Simulation summary

formula, symmetry, system, theory, remark, activation energy of diffusion at a fixed vacancy concentration [eV]
NiAl, Pm-3m, "Au migration by the vacancy mechanism, on Ni's site, paired with a vacancy of Ni", r2SCAN, this method missed its lab check; an upper bound, 2.67